- NiIn3 (space group P-3m1): DFT-r2SCAN magnetic moment 0.00 μB per atom
- yttrium oxytungstate (Y2WO6) (space group P212121), (010) surface: DFT-r2SCAN surface energy 1.09 J/m²
- Mg2Sc7InTiTe14Se2 (space group R3m): DFT-r2SCAN magnetic moment 0.00 μB per atom
- SnGeO3 (space group R-3): DFT-r2SCAN bulk modulus 36 GPa